First-principles data

According to r2SCAN on r2SCAN+rVV10 geometries, a surface Ru atom (bonded to H, O and 9 Ru; 1.1 Å below the adsorbate-free surface's top heavy atom; one of 3 alike) beside reacted SiH(NMe2)3 (split into C6H18N3Si (on O) and H (on Ru)) on Ru(0001) surface with a 1/4 ML p(2×2) oxygen adlayer in hcp hollow sites (coverage 0.99 × 10¹⁴ cm⁻²) (remark: other products may be lower) has a ground-state Bader charge of Ru of 0.28 e, an atoms-in-molecules (AIM) charge on Ru with the core vacancy present and its charge counted of -0.04 e and a difference between the highest and lowest initial-state Ru 3d5/2 shifts of like atoms of 0.21 eV.